DFT results

Crystal  System  Theory  Remark  Infrared intensity (per cell, field normal to the surface) [km/mol]
α-cristobalite SiO2(101) with 4.9 single silanols per nm²  band of the O-H stretch of OH bonded to Si and Zr (one mode per cell) at the reacting site before the step Zr-O-H* + Hf(NMe2)4 → Zr-O-Hf(NMe2)3* + HNMe2 (earlier: ZrCl4 binds at O-H and loses Cl as HCl, then H2O replaces the grafted group's Cl with OH, releasing HCl (three times)), 1.6 nm² cell  rev-vdW-DF2  not checked against measurements  13
uncovered (0001) face of ruthenium  band of the rock of CH2 bonded to three Ru (mixed with the wag of CH2 bonded to three Ru; one mode per cell) at the reacting site after the step Me* → CH2* + H* (earlier: Me is adsorbed alone), lateral cell size 1.0 nm²  r2SCAN+rVV10  not checked against measurements; the product may have lower forms  0.4
hydroxylated monoclinic HfO2(001) slab carrying 7.6 bridging OH groups per square nanometer  band of the antisymmetric Hf-O stretch of OH bonded to two Hf (mixed with the symmetric Hf-O stretch of OH bonded to two Hf; 2 modes per cell) at the reacting site before the step O-H* + HfCl4 → O-HfCl3* + HCl, lateral cell size 1.1 nm²  rev-vdW-DF2  not checked against measurements; less sure, as it couples to atoms that were held  16
otherwise hydrogen-covered silicon (110) face  band of the bend of SiH bonded to three Si (2 modes per cell) at the reacting site after the step Ge2H6(g) → Ge2H5* + H* (at two bonded surface atoms (bare Si and bare Si)), lateral cell size 1.3 nm²  GGA-PBEsol  not checked against measurements; the product may have lower forms  63